fluorite calcium fluoride, nearest-neighbor F$_\text{i}$–O$_\text{F}$ pair, charge -1, C3v symmetry, atom: the defect's O, with 1 F and 4 Ca as neighbours / r²SCAN / single-atom (Einstein) wavenumber (stiffest axis, with all other atoms held) 420 cm-1 / single-atom (Einstein) wavenumber (middle axis, with all other atoms held) 301 cm-1 / single-atom (Einstein) wavenumber (softest axis, with all other atoms held) 300 cm-1
ordered ZnSe$_{0.25}$S$_{0.75}$ (P$\bar{4}$3m), point defect Te$_\text{S}$, ordered alloy, under the most favorable growth conditions for the defect, Δμ_Te = 0 eV and Δμ_S = -0.83 eV relative to the elemental phases / r²SCAN with HSE06 band edges (remark: not converged with the cell's size; not checked against measurements) / formation energy with Fermi level at valence band top (charge +1) 0.19 eV
pristine Ag(111), ordered monolayer of the amine C8H19N (R-NH2 → RNH2*, R = octyl), grafting density 3.97 molecules/nm², 2 per simulation cell / r²SCAN+rVV10 on rev-vdW-DF2 geometries (remark: this kind of calculation missed its lab check; such changes were mostly too negative; not every molecule is bonded to the surface) / change in work function on coating -1.68 eV
glassy GeS$_{2}$, one HF molecule, at one cell's lowest site, centred 3.04 Å from the nearest atom of the undisturbed glass, closest contacts H to S 2.14 Å and F to S 3.04 Å / r²SCAN on r²SCAN+rVV10 geometries (remark: not checked against measurements; a learned potential made the glass) / solution energy (from the free gas, negative if bound) -0.37 eV
monoclinic hafnium oxide (P2$_{1}$/c), nearest-neighbor Y$_\text{Hf}$–N$_\text{O}$ pair, charge +3, spin 1/2, on the O site with 3 Hf at a mean 2.08 Å, about C1 symmetry, nucleus: Hf with 7 O at 2.03 to 2.31 Å, 3.08 Å from the atom with the most spin / HSE06 / net spin on the atom (in its Voronoi cell) 0.009 electrons / net s spin on the atom (in its PAW sphere) 0.001 electrons / net p spin on the atom (in its PAW sphere) 0.001 electrons / net d spin on the atom (in its PAW sphere) 0.006 electrons
orthorhombic antimony selenide (Pnma), point defect W$_\text{i}$ / r²SCAN+rVV10 / distance from the W atom to its nearest neighbour, Se (charge +6) 2.31 Å / distance from the W atom to its nearest neighbour, Se (charge +5) 2.30 Å / distance from the W atom to its nearest neighbour, Se (charge +4) 2.38 Å / distance from the W atom to its nearest neighbour, Se (charge +3) 2.53 Å / distance from the W atom to its nearest neighbour, Se (charge 0) 2.27 Å / distance from the W atom to its nearest neighbour, Se (charge -1) 2.46 Å
substitutional Ru on the Cu sublattice at the Al-terminated θ-CuAl$_{2}$(001)/TiN(001) coincidence interface, 1 solute per 0.72 nm², 1:4 surface unit cell match, twist angle 0°, TiN strain 0.3% and 0.3% / RPBE (remark: not checked against measurements; an idealized interface, with no sites tried inside the TiN) / segregation energy from a substitutional site in bulk CuAl2 (negative if bound) (most stable site) -0.75 eV
wurtzite zinc oxide, nearest-neighbor Na$_\text{Zn}$–In$_\text{Zn}$ pair, charge 0, Cs symmetry, local vibrational mode: the only one, in a phonon gap / r²SCAN / angle of the motion from the c axis (for the defect's Na) 74 degrees